## La2Au4GeBi (P-3m1, trigonal)
r²SCAN results
energy of formation: -0.7 eV/atom

## Sr3MoN4 (C2/c, monoclinic)
r²SCAN results
energy of formation: -1.1 eV/atom

## copper indium oxide (I-42d, tetragonal)
r²SCAN results
energy of formation: -1.0 eV/atom

## BaMg5In7 (Imm2, orthorhombic)
r²SCAN results
energy of formation: -0.2 eV/atom

## Sr3Pt7Ag2 (R-3m)
r²SCAN results
energy of formation: -0.7 eV/atom

## Y8P3OSe4 (R-3m, rhombohedral)
r²SCAN results
energy of formation: -2.1 eV/atom

## Ba3Ag3InTe6 (Cmc2_1, orthorhombic)
r²SCAN+rVV10 results
energy of formation: -1.1 eV/atom

## YbBe2Si2 (P4/nmm, tetragonal)
r²SCAN results
energy of formation: -0.4 eV/atom

## YRh2Pt (R-3m, rhombohedral)
r²SCAN results
energy of formation: -0.8 eV/atom

## BaPt5 (P6/mmm)
r²SCAN results
energy of formation: -0.6 eV/atom

## Tl2Ni(SeO3)2 (C2/m, monoclinic)
r²SCAN+U+rVV10 results
energy of formation: -0.9 eV/atom

## La6CuIn5 (Cmmm, orthorhombic)
r²SCAN results
energy of formation: -0.5 eV/atom

## C12H13BF2O4 (P-1)
r²SCAN+rVV10 results
energy of formation: -0.6 eV/atom

## ScHf2Sn (Cmcm)
r²SCAN results
energy of formation: -0.4 eV/atom

## TaMoC (P3m1, trigonal)
r²SCAN results
energy of formation: -0.4 eV/atom

## Cs2AuHgCl (P4/nmm)
r²SCAN+rVV10 results
energy of formation: -1.1 eV/atom

## RbNaMgCl4 (P2_1/m, monoclinic)
r²SCAN+rVV10 results
energy of formation: -2.2 eV/atom

## NaFe(PO4)F (Pbcn)
r²SCAN+U results
energy of formation: -2.4 eV/atom

## NbTe4Br (C2/c, monoclinic)
r²SCAN+rVV10 results
energy of formation: -0.4 eV/atom

## TiCoAl2 (P4/mmm, tetragonal)
r²SCAN results
energy of formation: -0.5 eV/atom

## GeAs3 (R-3m, rhombohedral)
r²SCAN+rVV10 results
energy of formation: 0.0 eV/atom

## Ho2Ni2In (P4/mbm)
r²SCAN results
energy of formation: -0.6 eV/atom

## CsNaMg2Bi2 (P4mm)
r²SCAN+rVV10 results
energy of formation: -0.6 eV/atom

## K3Na2TlCl6 (C2/m)
r²SCAN+rVV10 results
energy of formation: -2.0 eV/atom